Relaxed structures from a DFT study of interstitial Cu near the interface of amorphous SiO2 on amorphous InGaZnO4

They can include metastable forms and reference structures, such as a clean host or a free molecule. Learned potentials proposed many of the starting structures, and made any amorphous part.

A periodic cell (CuGa40In40O300Si70Zn40, charge +3), relaxed in HSE06:
491
Lattice="11 11 0 -11 11 0 0 0 26.3236" pbc="T T T"
Si -1.676 9.968 0.084
O 7.705 10.139 0.09
O 9.976 11.558 0.051
O -4.434 15.45 0.129
O -3.369 9.881 0.181
O -6.46 13.728 0.235
O -6.318 10.334 0.266
O -4.069 12.758 0.342
O 1.991 2.347 0.431
O -1.177 11.425 0.383
O 6.694 12.924 0.356
Zn 0.383 5.754 0.544
O 1.488 7.458 0.541
Zn 8.727 13.121 0.508
O 1.489 18.532 0.545
O -9.083 10.835 0.579
Zn -1.996 13.059 0.566
O 4.598 14.727 0.557
Zn 0.352 16.79 0.591
Ga 6.247 11.188 0.68
O 2.19 10.458 0.817
Ga -4.656 11.086 0.777
O 2.128 13.495 0.75
In -5.677 5.779 0.915
O -1.521 5.946 1.021
In 5.45 5.991 1.009
O -1.582 17.073 0.981
O -4.343 7.383 1.121
O 6.689 7.613 1.069
O -1.048 8.933 1.188
O -1.029 20.153 1.206
In -2.361 18.652 1.93
In -2.394 7.479 1.998
Ga 0.758 8.596 2.009
Zn 2.976 14.832 1.99
Ga 0.875 19.641 2.018
O -1.916 14.163 2.147
O -2.035 3.048 2.154
O 0.875 4.683 2.175
In 1.878 11.946 2.192
O 1.015 15.749 2.196
In -8.979 12.101 2.375
O -4.875 10.764 2.537
O 6.173 10.896 2.454
O 4.386 5.287 2.588
Zn -6.314 9.367 2.728
O 4.289 16.384 2.687
O -8.298 8.478 2.814
Ga -0.454 3.575 2.866
Zn 2.625 4.334 2.935
Ga -0.3 14.576 2.874
O 2.348 8.258 3.017
O -0.32 7.394 3.141
O 0.672 10.232 3.147
O -10.186 10.264 3.079
O -0.13 18.462 3.112
O 0.339 1.951 3.215
Zn 4.993 9.49 3.183
O -4.993 13.765 3.153
O 5.96 13.849 3.209
O 3.513 10.792 3.288
O -7.446 10.947 3.317
O 0.453 12.98 3.321
Zn -3.109 13.431 3.442
Zn 7.793 13.443 3.542
O 3.127 13.453 3.453
O -7.962 13.567 3.566
Zn 3.533 6.943 3.722
O -2.904 8.515 3.74
O 8.123 8.557 3.704
Zn 3.635 17.985 3.742
Ga -5.374 15.444 3.79
Ga 5.538 15.521 3.814
O -3.936 16.565 3.873
O -3.993 5.62 3.988
Zn -3.568 10.282 3.951
Zn 7.448 10.331 3.983
In 4.953 12.208 3.971
Zn 0.754 16.876 3.951
Zn 0.531 5.935 4.125
Ga 2.207 9.779 4.14
In -5.888 12.153 4.078
Ga -8.725 9.837 4.166
O 5.072 7.935 4.263
O -5.896 8.191 4.262
O -2.419 11.816 4.304
O 8.541 11.842 4.391
O -0.768 4.424 4.529
O 2.411 5.585 4.546
O -0.646 15.482 4.509
In -0.343 0.603 4.675
In -0.325 11.607 4.694
Zn 6.811 7.316 4.922
Zn -4.202 7.386 4.932
In -1.124 8.249 4.862
O 2.396 17.141 4.933
In -1.106 19.149 4.85
O 5.808 10.55 5.015
Ga 2.587 13.194 5.219
O -4.863 10.815 5.319
O -9.226 11.514 5.373
O 1.788 11.541 5.396
Ga -8.395 13.147 5.351
O -6.205 15.548 5.434
In -2.576 15.9 5.393
In -2.677 4.925 5.498
O 4.762 15.577 5.478
O -3.706 14.136 5.574
O 7.285 14.11 5.606
O -8.333 8.989 5.709
O 2.69 8.991 5.729
O -0.353 20.807 5.702
O -0.316 9.818 5.811
O -2.45 17.911 5.842
O -2.354 6.93 5.915
O -6.673 12.864 5.929
O 4.319 12.889 5.925
O 0.26 6.958 6.014
Zn -5.988 9.269 6.015
Zn 4.871 9.143 6.082
O 0.169 17.98 6.104
Ga 3.152 4.956 6.231
O 1.889 14.571 6.243
O 1.874 3.527 6.347
O -0.84 12.848 6.346
Ga 3.153 15.989 6.288
O -0.771 1.823 6.369
Zn -0.119 3.643 6.388
In -3.006 12.289 6.427
Zn -0.098 14.651 6.377
In 8.107 12.371 6.526
Ga 1.873 18.518 6.523
Ga 1.804 7.673 6.663
Ga -5.348 14.513 6.767
Ga 5.616 14.466 6.756
O -4.742 7.923 6.958
O 6.206 7.918 6.981
O 8.192 10.439 7.229
O -1.508 4.761 7.309
O 2.963 6.418 7.281
In -8.978 10.451 7.283
In 1.994 10.542 7.281
O -1.533 15.772 7.294
O -2.78 10.473 7.386
Ga -0.988 6.609 7.473
O 2.985 17.374 7.451
Ga -0.978 17.605 7.548
O -4.353 4.874 7.627
O -6.761 10.124 7.61
O -4.845 12.826 7.638
O 6.173 12.766 7.645
Zn -0.939 20.814 7.584
Zn -0.93 9.851 7.69
O 4.202 10.134 7.652
Ga -6.46 11.934 7.71
Ga 4.521 11.941 7.691
O -4.375 15.893 7.67
Ga -3.445 8.839 7.9
Ga 7.514 8.86 7.873
O -6.992 14.935 7.893
O 4.028 14.897 7.93
O -8.25 12.29 8.076
O 2.758 12.309 8.136
O 1.568 8.66 8.231
O -1.791 19.126 8.23
O 1.566 19.595 8.16
O -1.739 8.119 8.257
Zn -5.28 6.604 8.407
Zn 5.745 6.598 8.432
Zn -0.604 12.683 8.409
Zn -0.555 1.658 8.474
Ga 2.417 3.036 8.461
O -10.67 10.951 8.469
O 0.346 11.011 8.512
O -2.49 13.225 8.462
O 8.551 13.232 8.492
Ga 2.427 14.046 8.509
Ga -3.022 15.023 8.631
Ga -3.042 4.013 8.663
O 0.412 6.158 8.719
O 0.589 14.284 8.749
O 0.588 3.264 8.794
O 0.37 17.167 8.806
In 2.31 6.947 9.415
Ga -4.199 12.489 9.444
In 2.301 17.978 9.412
O -6.633 7.631 9.496
O 4.341 7.62 9.475
Ga 6.733 12.478 9.487
O -4.127 9.132 9.596
O 6.86 9.198 9.572
Ga -0.208 4.713 9.652
O -5.98 11.708 9.688
O 4.982 11.714 9.723
Ga -0.204 15.688 9.691
In -6.23 9.602 9.784
In 4.744 9.598 9.792
O -2.038 4.928 9.924
O -4.367 14.31 9.942
O 6.624 14.308 9.936
Zn -6.162 15.07 9.852
Zn 4.831 15.1 9.882
O -2.039 15.911 9.931
Zn 0.912 20.652 10.038
Zn 0.931 9.669 10.078
O -7.86 13.994 10.245
O 3.13 14.017 10.288
O -4.704 6.114 10.421
O -4.691 17.153 10.428
O 3.503 5.537 10.559
O 3.492 16.562 10.579
O -8.143 10.129 10.754
O 2.85 10.128 10.795
O -3.336 11.714 10.85
In 8.347 9.686 10.945
O -0.703 10.361 10.88
O 10.295 10.377 10.868
O 7.661 11.723 10.851
In -2.651 9.678 10.95
O 1.4 7.979 11.086
In -7.844 12.118 11.059
In 3.149 12.127 11.071
O 1.394 18.999 11.098
Ga -3.061 5.846 11.232
Ga -3.055 16.845 11.233
O 0.546 4.994 11.311
Ga -6.213 6.73 11.327
Ga 4.787 6.713 11.334
O 0.546 15.975 11.347
O -1.221 2.506 11.445
O -1.226 13.508 11.44
Zn 2.364 4.258 11.518
Zn 2.376 15.29 11.557
O -2.03 7.293 11.677
O -2.024 18.296 11.672
Ga -0.406 0.902 11.901
Ga -0.413 11.903 11.893
In -3.249 13.636 11.857
In 7.763 13.628 11.878
O 1.293 1.603 12.01
O -6.231 8.501 12.047
O 4.773 8.491 12.031
O 1.285 12.599 12.025
O 5.725 13.491 12.34
In 0.143 6.916 12.364
O -5.277 13.481 12.352
In 0.144 17.912 12.366
Zn -0.414 3.847 12.613
O -3.393 4.628 12.571
Zn -0.433 14.838 12.63
O -3.407 15.629 12.569
In -8.289 8.911 12.759
In 2.711 8.91 12.764
O -3.42 9.487 12.855
O 7.59 9.49 12.853
O 4.579 5.708 13.061
O -7.381 12.128 13.107
O 3.617 12.15 13.119
O 4.588 16.719 13.069
O 2.47 4.168 13.447
O 2.21 6.858 13.38
O -1.069 11.043 13.446
O 9.935 11.038 13.45
O 2.211 17.862 13.388
Ga -5.235 9.193 13.55
Ga 5.773 9.196 13.528
O 2.482 15.18 13.482
O -0.747 5.501 13.646
Zn -2.483 7.893 13.56
Si -5.865 12.538 13.562
Si 5.141 12.547 13.553
O -0.785 16.503 13.637
Zn -2.477 18.892 13.557
O -0.589 8.384 13.702
O -5.062 11.131 13.697
O 5.944 11.136 13.662
O -0.583 19.381 13.711
O -9.623 10.132 13.753
O 1.372 10.124 13.761
Zn -3.085 11.187 13.841
Si 3.131 5.617 13.89
Zn 7.918 11.181 13.882
In -5.022 15.231 13.909
In 5.983 15.242 13.907
Si 3.146 16.633 13.907
In 1.925 2.07 14.03
O -2.763 13.097 14.019
In 1.917 13.082 14.04
O 8.253 13.098 14.03
O -0.121 2.692 14.141
Si -0.157 9.871 14.167
O -0.135 13.691 14.158
Si -0.148 20.869 14.168
O -4.343 7.752 14.411
O 6.661 7.756 14.404
O -6.903 9.203 14.523
O 4.099 9.221 14.497
O -5.859 13.555 14.787
O 5.175 13.553 14.783
Si -1.5 2.557 14.989
Si -1.523 13.549 14.992
Si -1.216 5.466 15.194
Si -1.236 16.453 15.189
O -2.327 6.652 15.404
O -2.333 17.648 15.42
O -1.869 4.035 15.547
O -4.612 5.305 15.541
O 3.437 5.627 15.471
O -1.904 15.028 15.542
O -4.631 16.312 15.534
O 3.47 16.661 15.485
Si -3.973 6.734 15.634
Si -3.981 17.737 15.631
O -0.634 10.011 15.725
O -0.61 21.016 15.73
O -8.907 12.98 15.998
O 2.09 13.013 16.009
O 0.06 5.732 16.127
Si -6.928 9.664 16.097
Si 4.071 9.697 16.067
O 0.067 16.678 16.094
O -1.234 1.55 16.217
O -1.272 12.537 16.218
O -5.605 10.561 16.314
O 5.399 10.596 16.264
O 7.912 10.808 16.405
O -8.239 10.489 16.512
O 2.763 10.523 16.488
O -3.102 10.77 16.477
Si -1.493 11.001 16.665
Si 9.523 11.015 16.654
Si 3.601 5.115 17.005
O 6.669 7.412 17.05
Si 3.626 16.12 17.011
O -4.315 7.408 17.055
O -6.763 8.42 17.096
O 4.235 8.455 17.066
O -6.614 14.729 17.067
O 4.395 14.725 17.05
Si 6.529 11.198 17.221
Si -8.527 11.964 17.155
Si 2.475 11.988 17.157
Si -4.483 11.168 17.279
O -4.694 12.764 17.421
O 6.317 12.788 17.405
O 2.101 4.97 17.619
Si 0.593 5.547 17.627
O 2.123 15.981 17.61
Si 0.605 16.519 17.595
O 4.465 6.116 17.943
Si -5.709 7.481 17.878
Si 5.267 7.505 17.859
Si -6.048 13.514 17.938
Si 4.961 13.525 17.939
O -7.214 12.401 18.014
O 3.796 12.408 18.013
O 4.505 17.084 17.974
O -1.083 10.762 18.193
O 9.898 10.772 18.193
O -9.718 11.852 18.24
O 1.287 11.876 18.246
O 0.554 18.006 18.236
O 0.582 7.021 18.298
O -0.363 15.536 18.443
O -0.412 4.585 18.461
O 6.523 10.521 18.687
O -4.513 10.516 18.764
Si -0.083 0.704 19.051
Si -0.079 11.701 19.054
O -0.88 2.093 19.241
O -5.25 8.053 19.329
O 5.719 8.096 19.307
O -0.892 13.081 19.271
O -5.667 14.095 19.409
O 5.332 14.105 19.412
O 2.599 8.22 19.564
O 2.577 19.105 19.572
Si -0.686 3.608 19.712
Si 1.202 7.417 19.718
Si -0.608 14.59 19.722
Si 1.123 18.398 19.677
Si -5.126 9.569 19.916
Si 5.888 9.622 19.859
O -6.654 9.929 20.335
O 4.379 10.038 20.296
O 3.132 15.124 20.445
O 0.134 19.432 20.424
O 3.073 3.869 20.504
O 1.507 6.064 20.539
O 0.202 8.378 20.549
O 0.221 11.029 20.48
O -10.775 11.059 20.494
O -1.975 4.079 20.597
Si -6.33 14.848 20.649
O 1.274 17.062 20.561
O 0.57 3.622 20.712
O 0.691 14.525 20.671
Si 4.694 14.847 20.673
O -1.818 15.169 20.653
O 5.117 5.401 20.784
Si -7.692 8.805 20.837
Si 3.336 8.93 20.823
O 5.334 16.316 20.948
Si 1.769 4.587 21.096
Si 1.761 15.63 21.091
O 6.763 9.779 21.204
O -4.291 9.689 21.291
Si 0.609 9.738 21.344
Si 0.588 20.72 21.298
O -7.009 7.614 21.719
O 4.051 7.759 21.7
O -8.842 9.575 21.677
O 2.192 9.673 21.691
Si 4.969 6.47 21.978
O 4.882 13.932 21.995
O -5.949 14.074 22.017
Si -6.018 6.398 22.093
Si -2.276 3.955 22.173
Si -2.146 14.933 22.21
O 6.468 6.937 22.306
O -3.34 13.868 22.343
O -4.596 7.034 22.485
O 7.456 14.023 22.472
O 1.889 4.747 22.701
O -0.178 9.812 22.738
Si 6.765 10.328 22.735
O 1.883 15.784 22.692
O -0.183 20.723 22.703
O -2.108 8.019 22.774
Si -4.277 10.32 22.794
O -4.946 11.792 22.771
O -0.954 3.426 22.947
O -2.543 5.403 22.884
O 6.098 11.791 22.875
Si -4.78 13.377 22.858
O -2.122 18.91 22.862
Si 6.048 13.39 22.958
O -0.833 14.448 23.013
O -2.584 16.301 23.007
Si -3.16 6.872 23.146
O 8.34 10.5 23.122
O -2.704 10.545 23.156
Si -3.223 17.787 23.186
O 4.339 5.68 23.275
Si -1.572 9.428 23.399
O 4.332 16.578 23.364
Si -1.572 20.347 23.374
O 6.074 9.297 23.749
Si 2.918 5.157 23.846
O -4.998 9.438 23.934
Si 2.87 16.099 23.91
O -4.964 13.857 24.407
Si -0.622 3.429 24.52
O 5.702 13.855 24.478
Si -0.491 14.506 24.589
O 0.399 2.183 24.737
O 3.085 3.796 24.745
O 2.326 6.37 24.746
O -3.378 6.912 24.771
O 2.88 14.74 24.812
O 2.328 17.392 24.758
O -3.58 17.809 24.792
O 0.651 13.412 24.907
O -1.324 9.287 24.985
O -7.712 11.963 25
O -1.277 20.255 24.968
O -0.208 4.872 25.15
O 2.811 9.09 25.092
O 2.929 11.957 25.1
O -8.193 9.146 25.171
O -0.213 15.995 25.19
O -2.05 3.189 25.279
O -1.943 14.22 25.343
Si 2.186 13.394 25.451
In -4.736 8.36 25.613
In 6.104 8.505 25.564
Si -7.785 13.483 25.646
In -2.379 5.285 25.651
Si 2.693 7.596 25.745
In -2.465 16.238 25.689
Si 2.717 18.604 25.756
Si 3.154 10.509 25.863
Si -7.77 10.554 25.863
Si -4.942 13.959 25.997
Si 5.882 14.221 26.034
Cu 0.752 1.144 26.092
O -4.229 4.585 26.239
O -6.732 7.311 26.232
O 4.261 7.295 26.224
O 4.8 10.347 26.215
Si 9.351 10.04 26.314

A periodic cell (CuGa40In40O300Si70Zn40, charge +2, net moment 1 μB), relaxed in HSE06:
491
Lattice="11 11 0 -11 11 0 0 0 26.3236" pbc="T T T"
Si 9.3 10.051 0.022
Si -1.66 9.978 0.082
O 7.64 10.073 0.098
O -4.404 15.446 0.124
O -3.347 9.889 0.195
O 9.871 11.554 0.152
O -6.264 10.272 0.252
O -4.03 12.752 0.319
O -6.405 13.724 0.261
O -1.141 11.43 0.378
O 6.697 12.926 0.353
Zn 0.371 5.742 0.512
O 1.49 7.456 0.532
Zn -1.975 13.058 0.545
Zn 8.758 13.144 0.488
O 1.497 18.543 0.527
O 2.063 2.402 0.626
O -9.02 10.722 0.633
O 4.609 14.734 0.556
Zn 0.366 16.814 0.582
Ga 6.238 11.197 0.678
O 2.129 13.497 0.744
O 2.175 10.458 0.814
Ga -4.64 11.095 0.774
In -5.654 5.785 0.911
O -1.534 5.963 0.991
In 5.432 5.962 0.97
O -1.567 17.058 0.998
O -4.361 7.415 1.14
O 6.679 7.575 1.079
O -1.03 8.942 1.182
O -1.056 20.131 1.208
In -2.373 18.636 1.93
In -2.395 7.492 1.973
Ga 0.765 8.598 1.991
Zn 2.992 14.837 1.973
Ga 0.885 19.688 1.984
O -1.897 14.164 2.131
O -2.024 3.066 2.157
O 0.859 4.729 2.2
In 1.876 11.949 2.187
O 1.03 15.755 2.184
In -8.973 12.123 2.331
O -4.88 10.799 2.537
O 6.17 10.905 2.455
O 4.384 5.287 2.577
Zn -6.331 9.393 2.693
O 4.296 16.395 2.682
O -8.295 8.496 2.806
Ga -0.443 3.576 2.869
Zn 2.623 4.303 2.887
Ga -0.287 14.588 2.863
O 2.352 8.258 3.008
O -0.318 7.407 3.131
O 0.676 10.238 3.146
O -10.204 10.279 3.094
O -0.103 18.481 3.099
Zn 4.996 9.489 3.176
O -4.975 13.782 3.157
O 5.965 13.854 3.215
O 0.388 1.991 3.284
O 3.515 10.793 3.286
O -7.45 10.962 3.326
O 0.466 12.994 3.327
Zn -3.1 13.426 3.409
O 3.136 13.456 3.441
Zn 7.8 13.444 3.518
O -7.922 13.574 3.586
Zn 3.539 6.932 3.699
O -2.9 8.528 3.726
O 8.119 8.553 3.706
Zn 3.643 18.008 3.728
Ga -5.376 15.457 3.785
Ga 5.537 15.529 3.81
Zn -3.576 10.292 3.934
O -3.934 16.576 3.88
Zn 0.773 16.894 3.92
O -3.998 5.631 3.985
Zn 7.453 10.334 3.973
In 4.958 12.209 3.967
Zn 0.546 5.937 4.075
Ga 2.209 9.774 4.129
In -5.904 12.182 4.072
Ga -8.728 9.854 4.157
O 5.067 7.939 4.266
O -5.892 8.225 4.25
O -2.413 11.822 4.286
O 8.538 11.85 4.39
O -0.768 4.438 4.534
O 2.416 5.578 4.532
O -0.639 15.497 4.496
In -0.338 0.608 4.67
In -0.324 11.611 4.685
In -1.121 8.25 4.848
In -1.09 19.153 4.829
Zn 6.817 7.325 4.921
Zn -4.204 7.403 4.91
O 2.406 17.153 4.922
O 5.816 10.555 5.017
Ga 2.584 13.2 5.203
O -4.845 10.856 5.319
Ga -8.406 13.154 5.338
O -9.228 11.519 5.397
O 1.784 11.55 5.394
O -6.2 15.56 5.435
In -2.572 15.902 5.383
In -2.67 4.936 5.478
O 4.761 15.581 5.474
O -3.709 14.147 5.588
O 7.283 14.128 5.615
O -8.337 9.001 5.703
O 2.682 8.998 5.727
O -0.382 20.818 5.705
O -0.325 9.823 5.806
O -2.431 17.914 5.842
O -2.358 6.942 5.91
O -6.685 12.87 5.945
O 4.312 12.89 5.919
O 0.257 6.962 6.008
Zn -5.979 9.296 5.997
Zn 4.87 9.145 6.07
O 0.178 17.994 6.101
Ga 3.148 4.962 6.21
O 1.889 14.576 6.234
O -0.848 12.856 6.334
Ga 3.15 15.997 6.275
O -0.775 1.832 6.37
O 1.874 3.529 6.362
Zn -0.122 3.653 6.365
In -3.025 12.283 6.405
Zn -0.099 14.657 6.354
In 8.105 12.381 6.515
Ga 1.881 18.528 6.514
Ga 1.8 7.675 6.655
Ga -5.348 14.522 6.766
Ga 5.619 14.477 6.752
O -4.746 7.937 6.948
O 6.211 7.922 6.973
O -1.517 4.768 7.308
O 2.957 6.419 7.274
In -8.977 10.462 7.283
In 1.992 10.547 7.271
O 8.179 10.462 7.26
O -1.529 15.774 7.289
O -2.785 10.484 7.396
O 2.986 17.378 7.444
Ga -0.991 6.617 7.463
Ga -0.985 17.616 7.528
O -4.368 4.887 7.64
O -6.755 10.134 7.602
O 4.204 10.139 7.642
O -4.846 12.834 7.641
O 6.169 12.777 7.638
Zn -0.949 20.827 7.582
Zn -0.935 9.857 7.681
Ga -6.464 11.947 7.707
Ga 4.52 11.947 7.678
O -4.377 15.902 7.678
Ga -3.446 8.842 7.892
Ga 7.513 8.866 7.87
O -6.987 14.94 7.896
O 4.025 14.9 7.925
O -8.249 12.285 8.119
O 2.759 12.309 8.143
O 1.572 8.664 8.228
O -1.794 19.134 8.23
O 1.577 19.604 8.162
O -1.741 8.125 8.255
Ga 2.416 3.045 8.45
Zn -5.287 6.612 8.393
Zn 5.746 6.601 8.426
Zn -0.606 12.69 8.386
Zn -0.555 1.668 8.46
O -10.674 10.956 8.469
O 0.344 11.017 8.504
O -2.49 13.227 8.459
O 8.545 13.24 8.49
Ga 2.427 14.05 8.501
Ga -3.018 15.025 8.621
Ga -3.04 4.025 8.653
O 0.408 6.167 8.718
O 0.591 14.288 8.744
O 0.587 3.268 8.801
O 0.364 17.179 8.797
In 2.311 6.949 9.406
Ga -4.191 12.491 9.436
In 2.299 17.981 9.404
O -6.633 7.635 9.491
O 4.343 7.623 9.468
Ga 6.743 12.483 9.472
Ga -0.209 4.719 9.648
O -4.128 9.13 9.591
O 6.854 9.188 9.573
O -5.973 11.709 9.692
O 4.989 11.716 9.716
Ga -0.204 15.697 9.677
In -6.231 9.607 9.767
In 4.742 9.603 9.777
Zn -6.16 15.071 9.841
O -2.04 4.928 9.926
O -4.362 14.312 9.942
O 6.625 14.311 9.935
Zn 4.833 15.107 9.868
O -2.039 15.91 9.929
Zn 0.912 20.652 10.025
Zn 0.933 9.668 10.064
O -7.86 14.006 10.244
O 3.132 14.022 10.283
O -4.705 6.119 10.424
O -4.692 17.156 10.43
O 3.498 5.547 10.558
O 3.489 16.569 10.574
O -8.143 10.128 10.75
O 2.851 10.13 10.788
O -3.331 11.716 10.848
O 7.662 11.725 10.845
In -2.652 9.679 10.938
In 8.345 9.688 10.933
O -0.701 10.357 10.874
O 10.295 10.37 10.868
In -7.847 12.122 11.035
O 1.401 7.982 11.083
In 3.154 12.13 11.056
O 1.393 19.002 11.095
Ga -3.063 5.847 11.229
Ga -3.055 16.846 11.227
O 0.543 4.998 11.31
Ga -6.214 6.734 11.322
Ga 4.785 6.717 11.33
O 0.544 15.979 11.337
O -1.221 2.507 11.447
O -1.224 13.51 11.438
Zn 2.364 4.265 11.515
Zn 2.375 15.295 11.548
O -2.027 7.29 11.677
O -2.022 18.295 11.669
In -3.247 13.645 11.845
Ga -0.408 0.9 11.893
Ga -0.413 11.903 11.88
In 7.762 13.635 11.865
O 1.292 1.597 12.004
O -6.235 8.5 12.049
O 4.768 8.491 12.033
O 1.287 12.595 12.016
O 5.729 13.494 12.342
In 0.143 6.917 12.36
O -5.271 13.487 12.352
In 0.142 17.914 12.36
Zn -0.412 3.848 12.613
O -3.39 4.631 12.573
Zn -0.429 14.84 12.623
O -3.403 15.634 12.569
In -8.292 8.916 12.75
In 2.708 8.912 12.756
O -3.422 9.487 12.844
O 7.586 9.491 12.843
O 4.577 5.708 13.06
O -7.381 12.132 13.089
O 3.619 12.151 13.108
O 4.586 16.717 13.065
O 2.467 4.17 13.445
O 2.209 6.861 13.379
O -1.067 11.045 13.437
O 9.934 11.04 13.446
O 2.21 17.864 13.385
Ga -5.238 9.195 13.546
Ga 5.77 9.197 13.525
O 2.478 15.181 13.475
Zn -2.479 18.896 13.55
Zn -2.483 7.896 13.555
Si -5.868 12.54 13.554
Si 5.14 12.549 13.55
O -0.781 16.504 13.634
O -0.737 5.502 13.652
O -0.59 8.387 13.698
O -5.063 11.132 13.689
O 5.943 11.137 13.663
O -0.585 19.382 13.708
O -9.624 10.132 13.755
O 1.372 10.126 13.761
Zn -3.085 11.194 13.813
Si 3.13 5.618 13.888
Zn 7.918 11.187 13.86
In -5.024 15.229 13.902
In 5.982 15.242 13.902
Si 3.143 16.633 13.902
In 1.926 2.065 14.021
O -2.762 13.1 14.014
In 1.917 13.08 14.029
O 8.251 13.101 14.027
O -0.12 2.69 14.141
Si -0.158 9.874 14.162
O -0.134 13.692 14.154
Si -0.151 20.87 14.167
O -4.342 7.758 14.41
O 6.662 7.761 14.403
O -6.907 9.211 14.523
O 4.097 9.221 14.498
O -5.866 13.553 14.781
O 5.168 13.555 14.781
Si -1.501 2.557 14.986
Si -1.523 13.55 14.986
Si -1.213 5.467 15.197
Si -1.235 16.454 15.185
O -2.328 6.652 15.399
O -2.333 17.648 15.417
O -1.868 4.035 15.545
O -4.615 5.308 15.536
O 3.435 5.63 15.47
O -1.901 15.029 15.538
O -4.631 16.312 15.527
O 3.468 16.659 15.481
Si -3.973 6.737 15.63
Si -3.982 17.737 15.627
O -0.641 10.014 15.718
O -0.617 21.017 15.727
O -8.905 12.976 15.99
O 2.095 13.01 15.998
O 0.054 5.736 16.141
Si -6.931 9.67 16.096
Si 4.07 9.696 16.068
O 0.066 16.684 16.092
O -1.24 1.549 16.215
O -1.274 12.539 16.213
O -5.61 10.573 16.309
O 5.396 10.597 16.266
O 7.908 10.805 16.419
O -8.242 10.489 16.522
O 2.761 10.52 16.49
O -3.107 10.774 16.482
Si -1.499 11.003 16.662
Si 9.519 11.015 16.655
Si 3.6 5.115 17.002
O 6.666 7.409 17.047
Si 3.626 16.124 17.008
O -4.312 7.408 17.053
O -6.757 8.426 17.094
O 4.234 8.456 17.07
O -6.613 14.73 17.058
O 4.391 14.727 17.052
Si 6.524 11.197 17.227
Si -8.532 11.969 17.157
Si 2.474 11.989 17.151
Si -4.489 11.174 17.279
O -4.698 12.77 17.423
O 6.312 12.788 17.405
O 2.102 4.963 17.616
Si 0.591 5.531 17.638
O 2.124 15.994 17.608
Si 0.602 16.521 17.593
O 4.464 6.114 17.941
Si -5.706 7.485 17.876
Si 5.267 7.503 17.86
Si -6.051 13.521 17.94
Si 4.958 13.526 17.94
O -7.22 12.409 18.017
O 3.791 12.41 18.011
O 4.507 17.089 17.967
O -1.083 10.76 18.188
O 9.901 10.769 18.192
O -9.727 11.87 18.239
O 1.281 11.883 18.235
O 0.534 18.003 18.244
O 0.581 6.994 18.331
O -0.358 15.522 18.43
O -0.408 4.558 18.461
O 6.507 10.522 18.694
O -4.527 10.519 18.761
Si -0.089 0.705 19.057
Si -0.079 11.698 19.051
O -0.9 2.084 19.257
O -5.248 8.055 19.327
O 5.722 8.091 19.307
O -0.896 13.074 19.274
O -5.67 14.109 19.407
O 5.329 14.104 19.412
O 2.599 8.179 19.593
O 2.558 19.108 19.567
Si -0.693 3.6 19.727
Si -0.603 14.586 19.716
Si 1.107 18.396 19.684
Si 1.196 7.388 19.755
Si -5.132 9.572 19.916
Si 5.879 9.617 19.866
O -6.663 9.922 20.333
O 4.365 10.019 20.298
O 3.136 15.135 20.442
O 0.121 19.426 20.44
O 3.069 3.873 20.493
O 0.231 11.02 20.471
O -10.774 11.051 20.492
O -1.98 4.102 20.594
O 1.481 6.048 20.601
O 0.196 8.371 20.559
O -1.808 15.178 20.642
O 1.265 17.056 20.561
O 0.573 3.598 20.713
O 0.7 14.516 20.659
Si 4.697 14.85 20.675
Si -6.336 14.854 20.652
O 5.11 5.406 20.799
Si -7.705 8.802 20.834
Si 3.333 8.908 20.843
O 5.341 16.317 20.945
Si 1.766 4.559 21.128
Si 1.761 15.627 21.09
O 6.75 9.781 21.21
O -4.291 9.703 21.283
Si 0.607 9.733 21.346
Si 0.578 20.718 21.31
O -7.028 7.602 21.704
O 4.049 7.751 21.733
O -8.85 9.569 21.68
O 2.189 9.663 21.698
Si 4.964 6.457 22.011
O 4.876 13.933 21.995
O -5.953 14.074 22.013
Si -6.023 6.399 22.086
Si -2.282 3.977 22.176
Si -2.143 14.946 22.199
O 6.462 6.934 22.328
O -3.34 13.884 22.317
O -4.616 7.061 22.476
O 7.448 14.032 22.455
O 1.92 4.676 22.732
O -0.181 9.818 22.735
Si 6.757 10.335 22.741
O 1.88 15.772 22.691
O -0.189 20.729 22.715
O -2.126 8.033 22.779
Si -4.27 10.333 22.789
O -4.94 11.804 22.763
O -0.959 3.471 22.927
O -2.585 5.423 22.882
O 6.088 11.797 22.878
Si -4.774 13.388 22.852
O -2.129 18.93 22.875
Si 6.05 13.399 22.957
O -0.829 14.459 23
O -2.572 16.317 22.99
O 8.333 10.518 23.113
O -2.696 10.566 23.142
Si -3.188 6.894 23.157
Si -3.218 17.795 23.195
O 4.344 5.653 23.3
Si -1.577 9.437 23.397
O 4.329 16.573 23.353
Si -1.581 20.368 23.391
O 6.075 9.303 23.759
Si 2.924 5.125 23.89
O -4.977 9.447 23.927
Si 2.87 16.097 23.906
O -4.93 13.874 24.396
Si -0.558 3.419 24.497
O 5.707 13.869 24.476
Si -0.483 14.52 24.576
O 0.499 2.267 24.731
O 2.321 6.383 24.721
O 2.326 17.393 24.744
O -3.407 6.927 24.779
O 2.887 14.741 24.811
O -3.566 17.808 24.802
O 3.102 3.824 24.859
O 0.656 13.422 24.893
O -1.319 9.3 24.98
O -1.303 20.292 24.984
O -0.216 4.915 25.112
O -8.147 9.138 25.139
O 2.804 9.095 25.088
O -7.715 11.979 25.106
O 2.922 11.956 25.096
O -0.206 16.006 25.182
O -2.015 3.197 25.252
O -1.931 14.226 25.329
Si 2.188 13.395 25.445
In -2.357 5.277 25.6
In -4.766 8.389 25.628
In 6.119 8.511 25.581
Si 2.689 7.596 25.732
In -2.455 16.238 25.702
Si 2.727 18.609 25.737
Si -7.817 13.5 25.781
Si -7.757 10.531 25.902
Si 3.146 10.51 25.862
Cu 0.724 1.057 26.045
Si -4.919 13.954 25.987
Si 5.896 14.227 26.034
O -4.21 4.587 26.239
O -6.728 7.291 26.218
O 4.258 7.295 26.21
O 4.784 10.353 26.227
